Within r²SCAN-D4//ωB97X-D3(BJ), gaseous TiH2F (name: fluorodihydridotitanium) (remark: not checked against measurements; an electronic state is unsure) is found to have an E(neutral) − E(anion) at the anion's equilibrium geometry of 1.36 eV.
gaseous HfF4(NMe3) (name: tetrafluoro(trimethylamine)hafnium) was studied in ωB97M-V//ωB97X-D3(BJ) (remark: not checked against measurements; the ion is at best metastable), where its E(neutral) − E(anion) at the anion's equilibrium geometry equals 1.35 eV.
Within B2GP-PLYP-D3(BJ)//ωB97X-D3(BJ), gaseous RuF2(CO)2 (name: dicarbonyldifluororuthenium) (remark: not checked against measurements) is found to have an E(neutral) − E(anion) at the anion's equilibrium geometry of 4.69 eV.
gaseous CoHF2 (name: difluorohydridocobalt) was studied in CCSD(T)//ωB97X-D3(BJ) (remark: not checked against measurements; not a one-electron transition, so may not be a spectrum's first strong band), where its E(neutral) − E(anion) at the anion's equilibrium geometry equals 3.96 eV.
Within PBE0-D3(BJ)//ωB97X-D3(BJ), gaseous FeH2(CO) (name: carbonyldihydridoiron) (remark: not checked against measurements) is found to have an E(neutral) − E(anion) at the anion's equilibrium geometry of 2.12 eV.
gaseous Zr(SH)2 (name: bis(sulfanyl)zirconium) was studied in CCSD(T)//ωB97X-D3(BJ) (remark: not checked against measurements), where its E(neutral) − E(anion) at the anion's equilibrium geometry equals 1.63 eV.
Within PBE0-D3(BJ)//ωB97X-D3(BJ), gaseous Co(CO)(NO)(OH2) (name: aqua(carbonyl)(nitrosyl)cobalt) (remark: not checked against measurements; not a one-electron transition, so may not be a spectrum's first strong band) is found to have a vertical detachment energy of the anion (weakly bound fragments) of 2.42 eV.
Within B2GP-PLYP-D3(BJ)//ωB97X-D3(BJ), gaseous Fe(CO)3(OH2) (name: aquatricarbonyliron) (remark: not checked against measurements; the double hybrid and the other functionals disagree; a ground state's spin is unsure; spin-contaminated; an electronic state is unsure) is found to have a vertical detachment energy of the anion (weakly bound fragments) of 1.65 eV.
gaseous As(NH2) (name: amidoarsenic) was studied in r²SCAN-D4//ωB97X-D3(BJ) (remark: not checked against measurements), where its E(neutral) − E(anion) at the anion's equilibrium geometry equals 0.70 eV.
gaseous ReO2Br (name: bromodioxorhenium) was studied in ωB97M-V//ωB97X-D3(BJ) (remark: not checked against measurements; spin-contaminated), where its E(neutral) − E(anion) at the anion's equilibrium geometry equals 2.80 eV.
gaseous PhOMe (name: anisole) was studied in B2GP-PLYP-D3(BJ)//ωB97X-D3(BJ) (remark: not checked against measurements; spin-contaminated; the ion is at best metastable), where its vertical detachment energy of the anion (weakly bound fragments) equals 2.63 eV.
Within PBE0-D3(BJ)//ωB97X-D3(BJ), gaseous RhF(NH2) (name: amidofluororhodium) (remark: not checked against measurements) is found to have an E(neutral) − E(anion) at the anion's equilibrium geometry of 2.03 eV.
gaseous Ni(O2CH)2 (name: bis(formato)nickel) was studied in r²SCAN-D4//ωB97X-D3(BJ) (remark: not checked against measurements), where its E(neutral) − E(anion) at the anion's equilibrium geometry equals 2.19 eV.
gaseous RhMe (name: methylrhodium) was studied in B2GP-PLYP-D3(BJ)//ωB97X-D3(BJ) (remark: not checked against measurements; spin-contaminated), where its E(neutral) − E(anion) at the anion's equilibrium geometry equals 0.65 eV.
gaseous Ru(C6H6)2 (name: bis(benzene)ruthenium) was studied in B2GP-PLYP-D3(BJ)//ωB97X-D3(BJ) (remark: not checked against measurements; spin-contaminated; the ion is at best metastable), where its VDE (rearranged anion) equals 1.14 eV.
Within B2GP-PLYP-D3(BJ)//ωB97X-D3(BJ), gaseous Si(CH2tBu)F3 (name: trifluoro(neopentyl)silane) (remark: not checked against measurements; the ion is at best metastable) is found to have an E(neutral) − E(anion) at the anion's equilibrium geometry of 1.65 eV.